* RuO$_{4}$* on m-HfO$_{2}$(001) fluorinated with 7.6 bridging F per nm², coverage 0.95 × 10¹⁴ cm⁻², molecular state: ωB97M-V//r2SCAN+rVV10 (remark: not checked against measurements; one of several forms of this termination; the surface is metastable, as it has a lower form) adsorption energy (negative if bound) -0.79 eV